HSE06 run on Mg2Ir5GaB2 (P4/mbm), Zn substituting for Ga, 1 in 4 finished: average DOS within approximately ±0.4 eV of the Fermi level = 0.213 states/eV per atom
HSE06 run on Sc3Te4 (P-1), I dopant on a Te site (4-fold site), 1 in 20 finished: average DOS within approximately ±0.4 eV of the Fermi level = 0.373 states/eV per atom
HSE06 run on L10 AuCu (P4/mmm), Co dopant on a Cu site, 1 in 16 finished: average DOS within approximately ±0.4 eV of the Fermi level = 0.247 states/eV per atom, net spin magnetization integrated over the cell = 2.297 μ_B, largest atomic spin magnetic moment = 2.534 μ_B
r2SCAN+rVV10 run on MnCo5Al4 (P4/mmm), neutral Al vacancy defect (site 1 of 2), 40-atom cell finished: average DOS within approximately ±0.4 eV of the Fermi level = 0.433 states/eV per atom, spin polarization around the Fermi energy = 3.07 %, net spin magnetization integrated over the cell = 21.57 μ_B, largest atomic spin magnetic moment = 3.411 μ_B
r²SCAN run on Y8PSe4S3 (R-3m), neutral Y vacancy defect (next to 3 S and 3 Se), 32-atom cell finished: average DOS within approximately ±0.4 eV of the Fermi level = 0.347 states/eV per atom
HISS run on NbMoGe4 (C2/m), Re substituting for Mo, 1 in 6 finished: average DOS within approximately ±0.4 eV of the Fermi level = 0.237 states/eV per atom
HSE06 run on Sn3Ge7Si2 (P3m1), neutral Ge-on-Sn antisite (next to 1 Si and 3 Sn), 36-atom cell (remark: doubtful) finished: average DOS within approximately ±0.4 eV of the Fermi level = 0.064 states/eV per atom
HSE12s run on PdNiCu (I4mm), neutral Cu vacancy defect, 27-atom cell finished: average DOS within approximately ±0.4 eV of the Fermi level = 0.256 states/eV per atom, spin polarization around the Fermi energy = -9.96 %, largest atomic spin magnetic moment = 1.012 μ_B
HSE06 run on La2NiGa8 (Cmmm) finished: average DOS within approximately ±0.4 eV of the Fermi level = 0.343 states/eV per atom
r2SCAN+rVV10 run on Ti3WCo2 (P4/mmm), neutral Ti vacancy defect (14-fold site), 24-atom cell finished: average DOS within approximately ±0.4 eV of the Fermi level = 0.935 states/eV per atom
HSE06 run on Re4Al11 (P-1), neutral Re-on-Al antisite (site 5 of 6), 30-atom cell finished: average DOS within approximately ±0.4 eV of the Fermi level = 0.177 states/eV per atom
r²SCAN run on A15 V3Pd (Pm-3n), Mo substituting for V, 8.33% Mo finished: average DOS within approximately ±0.4 eV of the Fermi level = 1.245 states/eV per atom